Simulation summary

SnBi in R-3m, No. 166
functional: PET-OMat-S (machine-learned potential)
structural energy difference relative to the Cmce form: 49.36 meV/atom

rhombohedral bismuth
functional: WC
remark: doubtful: it includes the strain energy of another functional's geometry
structural energy difference relative to the Cmce form: -40.70 meV/atom